Hf(NMe2)4 adsorbed on bare TiN(111), ending in Ti, intact molecule, surface coverage 0.68 nm^-2
functional: vdW-DF2
remark: at best metastable, as a reacted form is lower in r2SCAN+rVV10
length of the shortest adsorbate-to-surface N-Ti bond: 2.35 Å